First-principles data

1. half-Heusler HfPtGe, +0.8% axial strain in the [001] direction: PET-MAD-S 1.6+D3(BJ) (machine-learned potential) elastic strain energy 0.409 meV atom⁻¹, uniaxial stress σ (positive in tension) 0.842 GPa
2. Ti₂CGe MAX phase, +3% isotropic strain within the (0001) plane: MACE-MPA-0 (machine-learned potential) elastic strain energy 22.19 meV atom⁻¹, ⟨σ_∥⟩ (tension positive) 8.319 GPa
3. zincblende ZnS, +2.4% isotropic strain within the (001) plane: Stillinger-Weber (force field) elastic strain energy 5.816 meV atom⁻¹, ⟨σ_∥⟩ (tension positive) 2.023 GPa
4. antifluorite Li₂Se (Fm3̄m, No. 225), +2% biaxial strain parallel to (111), zero out-of-plane strain: PET-OMat-S (machine-learned potential) elastic strain energy 3.603 meV atom⁻¹, ⟨σ_∥⟩ (tension positive) 1.439 GPa
5. hexagonal SiSn (P6₃mc, No. 186), +1.5% isotropic strain within the (0001) plane: GFN1-xTB (tight binding) elastic strain energy 4.362 meV atom⁻¹, ⟨σ_∥⟩ (tension positive) 1.670 GPa
6. cooperite (PtS), -3% isotropic strain within the (001) plane: DFT (r2SCAN) elastic strain energy 18.55 meV atom⁻¹, ⟨σ_∥⟩ (tension positive) -5.335 GPa
7. α-quartz SiO₂ (P3₁21, No. 152), -1.5% isotropic strain within the (0001) plane: PET-MAD-S 1.6 (machine-learned potential) elastic strain energy 1.641 meV atom⁻¹, ⟨σ_∥⟩ (tension positive) -1.403 GPa
8. cubic AlAs, +0.8% isotropic strain within the (111) plane: GFN1-xTB (tight binding) elastic strain energy 1.013 meV atom⁻¹, ⟨σ_∥⟩ (tension positive) 0.965 GPa
9. half-Heusler LiZnAs (F-43m), -3% biaxial strain in the (001) plane, other dimensions held: TPSS elastic strain energy 20.64 meV atom⁻¹, ⟨σ_∥⟩ (tension positive) -4.860 GPa
10. rocksalt TiN (Fm3̄m, No. 225), -2.4% axial strain in the [110] direction: SevenNet-0 (machine-learned potential) elastic strain energy 5.400 meV atom⁻¹, uniaxial stress σ (positive in tension) -7.616 GPa
11. CaMg2Sb2 (P-3m1), +1% biaxial strain in the (0001) plane, other dimensions held: DFT-PBEsol elastic strain energy 1.859 meV atom⁻¹, ⟨σ_∥⟩ (tension positive) 1.073 GPa
12. O3-type NaCoO₂, +0.5% isotropic strain within the (0001) plane: DFT (LDA) elastic strain energy 0.563 meV atom⁻¹, ⟨σ_∥⟩ (tension positive) 2.017 GPa